Crystal; Symmetry; Case; Functional; Remark; Substitution energy [eV]
ScPt₉Sn₂; P4/mmm; substitutional germanium impurity at the tin site, site fraction 1/4; r²SCAN+SOC; doubtful: it includes the strain energy of another functional's geometry; 0.66
MgY₃Ag₄; P4/mmm; substitutional scandium impurity at the yttrium site (site 3 of 3), site fraction 1/12; r2SCAN; -; 0.26
Ni₃InSn₂; P6/mmm; substitutional gallium impurity at the indium site, site fraction 1/6; r2SCAN; -; 0.03
Na₂PtTe₂; Cmc2₁; substitutional phosphorus impurity at the tellurium site (5-fold site), site fraction 1/12; r²SCAN+rVV10; doubtful: it includes the strain energy of another functional's geometry; 1.10
purple gold (AuAl₂); -; substitutional zirconium impurity at the aluminum site, site fraction 1/32; r2SCAN; doubtful; 0.42
AlB₃N₄; P4̄3m; substitutional silicon impurity at the boron site, site fraction 1/12; HSE06; doubtful: it includes the strain energy of another functional's geometry; 3.00
BeAl₂SiN₄; I4̄2m; substitutional mercury impurity at the aluminum site, site fraction 1/16; r2SCAN; -; 8.15
Ag₂Cu₂TiS₄; I4̄2m; substitutional scandium impurity at the titanium site, site fraction 1/4; r²SCAN+D3(BJ); -; 0.44
HfZr₃Bi₄; Pmmn; substitutional scandium impurity at the hafnium site, site fraction 1/4; MACE-MPA-0 (machine-learned potential); -; -0.65
wurtzstannite CZGS; -; substitutional cadmium impurity at the copper site, site fraction 1/8; MACE-MPA-0 (machine-learned potential); -; -0.05
Ni₂Au₂In; C2/c; substitutional tin impurity at the indium site, site fraction 1/6; MACE-MPA-0 (machine-learned potential); -; -0.16
lead(IV) oxide (PbO₂); Pnma; substitutional zirconium impurity at the lead site, site fraction 1/8; MS0; doubtful: it includes the strain energy of another functional's geometry; -8.24
Ti₅Ge₃; P6₃/mcm; substitutional niobium impurity at the titanium site (8-fold site), site fraction 1/20; PET-MAD-S 1.6 (machine-learned potential); -; 0.31
K₂AuBr₄; P4/mmm; substitutional rubidium impurity at the potassium site, site fraction 1/8; PET-OMat-S (machine-learned potential); -; -0.04
Zr₃AlN; Cmcm; substitutional tantalum impurity at the zirconium site (14-fold site), site fraction 1/18; SevenNet-0 (machine-learned potential); -; 0.58
ScGa₃Al₃N₇; Cm; substitutional germanium impurity at the aluminum site (site 2 of 3), site fraction 1/9; HSE06; -; 4.40
W₄MoS₆Te₄; -; substitutional phosphorus impurity at the sulfur site (site 2 of 6) in a sheet, site fraction 1/18; HSE06; doubtful: it includes the strain energy of another functional's geometry; 1.92
Ta3Ni; Pm-3n; Co substituting for Ni, 1 in 8; optPBE-vdW; -; -0.10
Mo₅B₃; Fmmm; substitutional gallium impurity at the boron site (10-fold site), site fraction 1/12; SG4; -; 0.75
SbTe; P-3m1; Sn substituting for Sb (site 1 of 3), 1 in 24; SevenNet-0+D3(BJ) (machine-learned potential); -; -0.35
FeSi-type PdAl; -; substitutional germanium impurity at the palladium site, site fraction 1/16; r2SCAN; doubtful; 2.58
Sc₂NbPt₉; P4/mmm; substitutional iridium impurity at the platinum site (site 2 of 4), site fraction 1/18; PBEsol; -; 0.77
6H-BaFeO₃; P6₃/mmc; substitutional chlorine impurity at the iron site (site 2 of 2), site fraction 1/6; HSE06; doubtful; 5.13
Cd3HgZn3Te7; R3m; V substituting for Zn (site 1 of 3), 1 in 9; HSE06; doubtful: it includes the strain energy of another functional's geometry; -0.01
BaPd₃Ga₂; P6/mmm; substitutional aluminum impurity at the gallium site, site fraction 1/12; r²SCAN+SOC; doubtful: it includes the strain energy of another functional's geometry; -0.10
ZrPt₂S₂Te₄; P3m1; substitutional iodine impurity at the sulfur site (site 2 of 2), site fraction 1/8; PET-OMat-S (machine-learned potential); doubtful: it includes the strain energy of another functional's geometry; 0.32
enargite-type copper selenophosphate; -; substitutional mercury impurity at the copper site (site 1 of 2), site fraction 1/12; PBEsol; -; 0.74
K4HClBr2; P2/m; O substituting for Cl, 1 in 4; rMS-RPBEl; doubtful: it includes the strain energy of another functional's geometry; 2.64
magnesium aluminum oxide (MgAl₂O₄); I4₁/amd; substitutional platinum impurity at the aluminum site, site fraction 1/8; vdW-DF-cx; doubtful: it includes the strain energy of another functional's geometry; 7.86
Ag₂GaSnSe₄; I4̄; substitutional manganese impurity at the silver site (site 1 of 2), site fraction 1/10; PBEsol; -; -0.11
beta-strontium orthosilicate; P2₁/c; substitutional silver impurity at the strontium site (8-fold site), site fraction 1/8; SCAN+rVV10; doubtful: it includes the strain energy of another functional's geometry; 7.85
NiZn₂O₄; Imma; substitutional cadmium impurity at the zinc site (6-fold site), site fraction 1/8; LDA; doubtful: it includes the strain energy of another functional's geometry; 1.85